DFT results

Formula; Symmetry; System; Functional; Remark; Surface energy [J/m2]
Mg3Zn8InTe12; No. 1; (100) surface plane; DFT (r2SCAN); may be polar; 0.35
thallium iridate; No. 152; (10-10) surface plane; DFT (r2SCAN); -; 1.21
WN; P63mc; (10-10) surface; DFT (r2SCAN); -; 1.78
Cs6Pb5InBr18; No. 2; (010) surface plane; DFT (r2SCAN); perhaps lowered by a distortion; 0.15
Hf2Zr4AgHg; No. 47; (021) surface plane; r2SCAN+rVV10; -; 2.11
TbBiCu2O2S2; P4mm; (001) surface; DFT (r2SCAN); may be polar; 0.75
Ta3Ru8Al3Sn2; No. 123; (101) surface plane; r2SCAN+rVV10; -; 2.68
Pt2Ti13N12; No. 164; (01-19) surface plane; DFT (r2SCAN); -; 1.47
MoCrB2; I41md; (112) surface, no spin; DFT (LDA); -; 3.22
Y2Pt2O7; Fd-3m; (331) surface; DFT (r2SCAN); may be polar; 1.89
Cu3SeBr2; No. 44; (141) surface plane; DFT (r2SCAN); -; 0.20
Ba6Sc2Al3IrO15; No. 187; (10-11) surface plane; DFT (r2SCAN); perhaps lowered by a distortion; 1.33
ordered MgTe0.2Se0.6S0.2; No. 160; (01-18) surface plane; r2SCAN+rVV10; -; 0.70
HfZrO4; P-4m2; (101) surface; DFT (r2SCAN); -; 1.29
Pb2TiO2F4; No. 41; (131) surface plane; DFT (r2SCAN); -; 0.53
InGaSb2; Pna21; (110) surface; DFT (r2SCAN); -; 0.43
Chevrel-phase MgMo3Se4; No. 2; (010) surface plane; DFT (r2SCAN); -; 0.50
NbTcTe; No. 216; (111) surface plane; DFT (r2SCAN); may be polar; 1.66
CaThPd6B; No. 160; (10-11) surface plane; DFT (r2SCAN); -; 1.13
Mg11Zn4TiS16; No. 42; (012) surface plane; DFT (r2SCAN); -; 0.61
BiNiO3; R3; (0001) surface; r2SCAN+U; may be polar; 0.79
SiTeS; No. 9; (11-1) surface plane; r2SCAN+rVV10; may be polar; 0.59
NiPdF8; No. 5; (31-1) surface plane, no spin; r2SCAN+rVV10; may be polar; 0.90
Mn5SiB2; No. 140; (213) surface plane; DFT (r2SCAN); -; 2.31
YCdScTe4; No. 74; (101) surface plane; r2SCAN+rVV10; -; 0.60
Pb2TiGeO6; No. 225; (100) surface plane; DFT (r2SCAN); -; 0.80
La2Bi; No. 139; (001) surface plane; r2SCAN+rVV10; -; 0.77
Pd5Ge3; No. 15; (31-3) surface plane; DFT (r2SCAN); -; 1.09
Tl4MoO5; No. 82; (301) surface plane; DFT (r2SCAN); -; 0.23
Ag2HgGeS4; Pc; (100) surface; DFT (r2SCAN); -; 0.33
CuScTi2N4; No. 164; (01-12) surface plane; DFT (r2SCAN); -; 1.30
Sr6Ge2OS; No. 14; (012) surface plane; DFT (r2SCAN); may be polar; 0.72